Simulation summary

Compound & Symmetry & Case & Theory & Ionization potential [eV] \\
\hline
(NO$_{2}$)W$_{2}$F$_{13}$ & P$\bar{1}$ & (011) surface & r²SCAN+rVV10 & 8.83 \\